| Compound | Space group | Theory | Result |
|---|---|---|---|
| Y2TiRuSi2 | P-4m2, No. 115 | DFT-r2SCAN | average Bader volume per Y atom 17.2 Å³; average Bader volume per Ti atom 10.4 Å³; average Bader volume per Ru atom 21.2 Å³; average Bader volume per Si atom 25.1 Å³ |
| CuAg12Au5 | C2/m, No. 12 | DFT-r2SCAN | enthalpy of formation -0.04 eV per atom |
| CuAg4 | C2/m, No. 12 | DFT-r2SCAN | colour parameter L* 95; a* (CIELAB colour) 0.00; CIELAB b* 13; C* 13 |
| ZrIrGa | P-62m, No. 189 | DFT-r2SCAN | N(EF) including spin-orbit coupling 0.48 per eV per atom |
| Cs2IrCl5F | I4mm, No. 107 | r²SCAN+rVV10 | volume magnetization μ0M 0.046 T |
| MnFe7(PO4)8 | Pm, No. 6 | r²SCAN+U | hole effective mass along a 10 m_e; hole effective mass along the b axis 44 m_e |
| CaAg3 | R-3m | DFT-r2SCAN | calculated band gap 0.00 eV |
| HfTiNi2Cu2Al2 | P-4m2, No. 115 | DFT-r2SCAN | volume-normalized absorption cross section of a small nanosphere in water (400–700 nm) 14 μm²/μm³; volume-normalized absorption cross section of a small nanosphere in water (700–1350 nm) 6.1 μm²/μm³ |
| Fr3H2I | P-3m1, No. 164 | r²SCAN+rVV10 | modulus of the iodine nuclear quadrupole coupling e²Qq/h 108 MHz; position of the highest-frequency peak in the iodine NQR spectrum 32.3 MHz |
| Ni3Ti3Te2O16 | Cm, No. 8 | r²SCAN+U shifted to the HSE06 gap | refractive index at 589 nm at 24° to the c axis 2.22; RI at 589 nm (vibration direction 25° from a) 2.63; refractive index at 589 nm for light polarized along b 2.76 |
| Y3HgCd3Ga2 | P-62m, No. 189 | DFT-r2SCAN | nearest-neighbour Cd–Ga distance 2.76 angstrom; nearest-neighbour Hg–Cd distance 2.90 angstrom; nearest-neighbour Y–Hg distance 3.09 angstrom |
| SrCuScTeS2 | Cmcm, No. 63 | r²SCAN shifted to the HSE06 gap | n∞ 2.68; high-frequency relative permittivity 7.19; n(589 nm) 3.17; zero-frequency electronic birefringence Δn(0) 0.244; Δn(589 nm) 0.824; photon energy at which the direct absorption coefficient reaches 1 μm⁻¹ 2.07 eV |
| ZrZnGe | Pnma, No. 62 | DFT-r2SCAN | Re(ε) at 633 nm 4.0; imaginary permittivity ε″ at 633 nm 24 |
| GdIrCu | Imma | DFT-r2SCAN | volume-normalized absorption cross section of a small nanosphere in water (400–700 nm) 13 μm²/μm³; volume-normalized absorption cross section of a small nanosphere in water (700–1350 nm) 4.3 μm²/μm³ |
| MgCu4Zn2 | I4/mmm, No. 139 | DFT-r2SCAN | enthalpy of formation -0.05 eV per atom |
| ScRuPtZn | Pmmm, No. 47 | DFT-r2SCAN | atomic volume 15.1 Å3/atom |